Simulation summary

tetragonal BIn2NSc6 (#123) was studied in DFT-r2SCAN, where its VRH shear modulus G equals 79.96 GPa, its VRH-averaged elastic modulus E equals 187.8 GPa, its c11 equals 202.1 GPa, its c12 equals 42.57 GPa, its c13 equals 40.76 GPa and its c33 equals 211.6 GPa. MgZr3Ir2NiGa2 (Amm2) was studied in SevenNet-0 (machine-learned potential), where its VRH shear modulus G equals 21.49 GPa, its VRH-averaged elastic modulus E equals 60.83 GPa, its VRH Poisson's ratio equals 0.415, its longitudinal wave speed cL in a polycrystal equals 3.997 km/s, its polycrystalline transverse sound velocity equals 1.520 km/s and its Debye temperature from elastic wave velocities equals 197.9 K.